First-principles data

Task: estimate the r²SCAN result for Ni$_{2}$Cu$_{3}$Zn$_{2}$ in P$\bar{1}$.
Answer: absorptive part of the interband relative permittivity at 3 eV 9.7 and absorptive part of the interband relative permittivity at 5 eV 7.7

Q: What does r2SCAN+rVV10 give for RhBi$_{3}$Te in P2$_{1}$/m?
A: The resistivity–mean free path product along the worst axis is 46.6 ×10⁻¹⁶ Ω m².

Task: estimate the r²SCAN result for MgNb3Se6 in P6322.
Answer: resistivity–mean free path product along the worst axis 82.3 ×10⁻¹⁶ Ω m²

Task: estimate the r²SCAN result for TmRhGe in Pnma.
Answer: reflection dip wavelength λ$_{dip}$ 620 nm and minimum reflectance of the dip 42 %